{"formula": "monoclinic InCdBiBr4Cl2", "sg": "#5", "xc": "r2SCAN+SOC", "reciprocal of the direction-averaged inverse hole effective mass [mₑ]": 0.740, "ΔE_mix vs. P312 InCdBiCl6 and P312 InCdBiBr6 [meV/atom]": 0.129}
{"formula": "tetragonal TlGe2Sb", "sg": "#122", "xc": "r2SCAN", "remark": "without LO-TO splitting", "maximum zone-center phonon frequency (no LO-TO splitting) [cm⁻¹]": 204}
{"formula": "tetragonal magnesium boron nitride", "sg": "#123", "xc": "MS-PBEl", "electron effective mass [mₑ]": 0.27}
{"formula": "ZrRhPdAg", "sg": "Pmmm", "xc": "PBEsol", "volume [Å3/atom]": 15.9}